{"formula": "ordered In₀.₆Al₀.₄As₀.₈Sb₀.₂", "sg": "C2, no. 5", "xc": "r²SCAN", "cell parameter a [Å]": 6.023, "cell length b [Å]": 30.14, "c [Å]": 4.249}